DFT results

When Sr<sub>2</sub>MgCdSb<sub>2</sub>Te (R3m, no. 160) is calculated with r2SCAN+rVV10, the modulus of elasticity in shear is 26 GPa and the Young modulus is 64 GPa.

When Ba<sub>2</sub>SrO(O<sub>2</sub>)<sub>2</sub> (I4/mmm, no. 139) is calculated with DFT-r2SCAN, the modulus of elasticity in shear is 43 GPa and the Young modulus is 110 GPa.

When LaNi<sub>4</sub>Ru (Cmmm, no. 65) is calculated with DFT-r2SCAN, the modulus of elasticity in shear is 57 GPa and the Young modulus is 151 GPa.

When CaMgSn (Pnma, no. 62) is calculated with DFT-r2SCAN, the modulus of elasticity in shear is 34 GPa and the Young modulus is 82 GPa.

When Ba<sub>3</sub>H<sub>2</sub>Si<sub>2</sub>O<sub>6</sub> (Pmn2<sub>1</sub>, no. 31) is calculated with r2SCAN+rVV10, the modulus of elasticity in shear is 12 GPa and the Young modulus is 32 GPa.

When CuGaAlO<sub>3</sub>(OH) (Pmn2<sub>1</sub>, no. 31) is calculated with r2SCAN+D4, the modulus of elasticity in shear is 68 GPa and the Young modulus is 177 GPa.

We ran DFT-r2SCAN on NaMn<sub>5</sub>Ir<sub>4</sub>As (P4/nmm, no. 129) and found that its modulus of elasticity in shear is 78 GPa and its Young modulus is 189 GPa.

We ran DFT-r2SCAN on L12 ScGa<sub>3</sub> and found that its modulus of elasticity in shear is 40 GPa and its Young modulus is 103 GPa.

When Ba<sub>24</sub>Zr<sub>3</sub>RuO<sub>31</sub>S (Pmm2, no. 25) is calculated with DFT-r2SCAN, the modulus of elasticity in shear is 35 GPa and the Young modulus is 91 GPa.

We ran r2SCAN+rVV10 on Zn<sub>5</sub>S<sub>3</sub>F<sub>4</sub> (P2<sub>1</sub>2<sub>1</sub>2, no. 18) and found that its modulus of elasticity in shear is 33 GPa and its Young modulus is 89 GPa.

We ran DFT-r2SCAN on Hf2Zr2TiC3N2 (C2/m) and found that its modulus of elasticity in shear is 192 GPa and its Young modulus is 459 GPa.

We ran r2SCAN+rVV10 on Ir4Si3As2Te3 (Pc) and found that its modulus of elasticity in shear is 104 GPa and its Young modulus is 255 GPa.